Compound  Symmetry  Case  Theory  Remark  Highest zone-center phonon [cm⁻¹]
rhombohedral ordered ZnS₀.₂Se₀.₈  R3m  +2.4% biaxial strain in the (11-20) plane, other dimensions held  DFT (r2SCAN)  without LO-TO splitting  297
rhombohedral Mg₂SrP₂O₈  R3̄  -  DFT (PBEsol)  without LO-TO splitting  1160